First-principles data

HSE03 gives the point defect As(Mn) (5-fold site) in eta-manganese(II) nitride [No. 139] (1 out of 24) a total magnetization of the cell of 5.022 Bohr magnetons and a maximum spin magnetic moment on a single atom of 3.885 Bohr magnetons.

HSE06+D3 gives a sheet of Cu2TeBr6 [R-3] (2 layers) a computed lowest direct bandgap of 2.631 eV and a hole effective mass (harmonic mean over directions) of 3.011 m_0.

HSE12 gives a (010) slab of TiCo6Al5 intermetallic [No. 65] (18.1 Å thick film) (remark: doubtful: it includes the strain energy of another functional's geometry) a γ_surf of 2.12 J/m^2.

HSE gives rubidium silver vanadium selenide (Rb2AgVSe4) [No. 70] a computed Eg of 2.00 eV.

PBEsol+SOC predicts that LaCe2Sn3Bi6 intermetallic [No. 12] (remark: doubtful: it includes the strain energy of another functional's geometry) has a LaSnBi2–CeSnBi2 mixing energy (P4/mmm endmembers as reference) of -1.519 meV per atom.

GGA-PBEsol predicts that a (100) slab of yttrium scandium zirconium antimonide (YSc2ZrSb2) [No. 107] (6.2 Å thick film) has an electronic DOS in a window of about ±0.2 eV centered on the Fermi energy of 1.175 states/eV per atom.

optB88-vdW predicts that ZrIrGa5 intermetallic [No. 123] has an electronic DOS in a window of about ±0.4 eV centered on the Fermi energy of 0.379 states/eV per atom.

r²SCAN gives the neutral point defect Cr(Ta) (site 1 of 2) in titanium chromium tantalum carbide (Ti2CrTa3C6) [No. 12] (relative to the pure elements, supercell of 24 atoms) (remark: doubtful: it includes the strain energy of another functional's geometry) a defect formation enthalpy ΔHf of 1.57 eV.